{"compound": "Er-doped, O-deficient tetragonal HfO2 (P42/nmc) with Er on 6.25% of cation sites and compensating vacancies on 1.56% of O sites", "system": "clamped to the polar phase's (111) plane at +2% biaxial strain, in its own lowest orientation, one quasi-random Hf30Er2O63 cell", "method": "LDA", "remark": "not checked against measurements; the tetragonal cell is distorted, and is tetragonal only on average; 4f levels left out", "calculated VBM–CBM gap (counting any defect levels) [eV]": 4.26}
{"compound": "CH3C(CH3)N* + O* → CH3C(CH2)N* + OH* step on the (111) surface of Mo", "method": "optB88-vdW//rev-vdW-DF2", "remark": "not checked against measurements", "reaction energy at infinite separation of the adsorbed species [eV]": 0.16}
{"compound": "Ta (tantalum)", "space_group": "Im-3m, No. 229", "system": "under a constant hydrostatic tension of 2 GPa, in tension along [111], other stresses relaxed, stress and strain counted from the hydrostatic state", "method": "r2SCAN", "remark": "the structure may change to another form before the highest stress", "true stress σ at a tensile strain of 9.4% [GPa]": 11.9, "true stress σ at a tensile strain of 10% [GPa]": 11.8, "true stress σ at a tensile strain of 12.5% [GPa]": 13.4, "true stress σ at a tensile strain of 15% [GPa]": 15.9, "true stress σ at a tensile strain of 17.5% [GPa]": 18.4}
{"compound": "a-SiO2 (4.1 OH/nm²)", "system": "reaction O-H* + HfCp2Me2 → O-Hf(C5H5)2Me* + CH4 (HfCp2Me2 = bis(cyclopentadienyl)dimethylhafnium) at a full inhibitor layer of trimethoxy(propyl)silane (bound by Si(nPr)(OMe)3 + H* → SiC5H13O2* + CH4O; 2.8 per nm²), 1.45 nm² cell, gas at 10 Pa", "method": "transition-state theory on r2SCAN+rVV10", "remark": "not checked against measurements; from a constrained structure, not a true saddle; one patch of a glass that a learned potential made; the slab has a lower form; with estimated vibrations", "base-10 logarithm of the Arrhenius A factor for reaction from the adsorbed precursor state in s⁻¹ at 250 °C": 12.1, "lg(k/s⁻¹) for the reaction starting from the adsorbed state, 250 °C": -31.6}
{"compound": "O vacancy in amorphous In–Ga–Zn–O with a cation ratio In:Ga:Zn of 5:1:6", "system": "mean over sites", "method": "HSE06 + transition-state theory with r2SCAN prefactors", "remark": "a learned potential made the glass; not checked against measurements", "log10 of the vacancy jump rate in Hz at 100 °C, lowest-barrier jump, charge state +2": 5.8, "log10 of the vacancy jump rate in Hz at 250 °C, lowest-barrier jump, charge state +2": 7.7, "log10 of the vacancy jump rate in Hz at 400 °C, lowest-barrier jump, charge state +2": 8.9}
{"compound": "wurtzite GaN doped with 33.3% Gd on the cation sites", "system": "(0001) film at +3% biaxial strain, one quasi-random Ga32Gd16N48 cell", "method": "r2SCAN", "remark": "not checked against measurements", "a-axis lattice constant [Å]": 3.515, "lattice parameter c [Å]": 5.214}
{"compound": "HfZrO4", "space_group": "Pc", "system": "F on O's site, polar orthorhombic phase, Hf and Zr in alternate (001) planes, charge +1, on the O site with 2 Hf at 2.04 to 2.13 Å and 1 Zr at 2.17 Å, atom: Zr with 6 O at 2.03 to 2.25 Å and 1 F at 2.32 Å, 2.3 Å from the defect", "method": "HSE06 ΔSCF on r2SCAN geometries", "remark": "such values missed their lab check, which had only other elements", "ΔBE(Zr 3d) vs. defect-free bulk [eV]": 0.30}
{"compound": "clean NiAl(110)", "system": "Br atom (bonded to Al and 2 Ni of the surface; one of 2 alike) of reacted Br2 (split into 2 × Br (on Al and Ni)), coverage 1.08 per nm²", "method": "r2SCAN ΔSCF on r2SCAN+rVV10 geometries", "remark": "not checked against measurements; other products may be lower", "shift in the bromine 3d5/2 binding energy with respect to bromine bonded to bromine in gaseous Br2, once the adsorbate-free surface's work function is added [eV]": -3.38, "initial-state part of the Br 3d5/2 XPS chemical shift relative to bromine bonded to one neighboring bromine in Br2 vapor (work function of the surface before adsorption added) [eV]": -0.05, "final-state effect on the bromine 3d5/2 core-level shift from bromine bonded to another Br atom in an isolated Br2 molecule after vacuum-level alignment with the adsorbate-free surface's work function [eV]": -3.33}
{"compound": "WOI* dissociation to WI* + O* at the (110) surface of tungsten", "method": "harmonic transition-state theory on rev-vdW-DF2", "remark": "this method missed its lab check on barriers", "log10 of the forward rate constant in s⁻¹ at 200 °C": 3.9, "log10 of the forward rate constant in s⁻¹ at 300 °C": 5.4, "log10 of the forward rate constant in s⁻¹ at 400 °C": 6.4}
{"compound": "AlHI on Cu(111)", "method": "RPBE//rev-vdW-DF2", "remark": "the same calculation in rev-vdW-DF2 missed its lab check; an adsorbate has partly split", "formation energy from bulk Al and gaseous HI [eV]": -1.15}
{"compound": "WF2* + H* → WF* + HF* on Si-terminated tetragonal WSi2(112)", "method": "optB88-vdW//rev-vdW-DF2", "remark": "this method puts whole depositions too far uphill", "reaction energy at infinite separation of the adsorbed species [eV]": 0.85}
{"compound": "GaP (gallium phosphide)", "space_group": "F-43m, No. 216", "system": "Sb_Ga at the ISF on the (111) plane, charge 0", "method": "r2SCAN (VASP)", "remark": "not checked against measurements", "ΔE_seg (site adjacent to the fault plane, nearest position, negative = segregation favored) [eV]": -0.281, "change in the fault energy per 1% of sites (of the Ga sites, estimated for a dilute random solution) [mJ/m²]": -5.0}